First-principles data

Within DFT (PBEsol), Na2Sc2S3Te [C2] is found to have a ⟨d⟩ from the Sc site to its 3 NNs of 2.422 Å.
Within GFN1-xTB (tight binding), MoS3 [Imma] (-1% biaxial strain in the (001) plane) (remark: without LO-TO splitting) is found to have a highest-frequency Γ mode without LO–TO splitting of 424 cm-1.
Within r2SCAN meta-GGA, LaYCu2O4 [P-6m2] (superlattice with 2/2 periodicity) is found to have a calculated band gap of 2.9 eV.
Within r²SCAN+D4, ordered AlP0.4As0.6 [I-4m2] (remark: doubtful) is found to have an effective mass of electrons of 0.33 mₑ.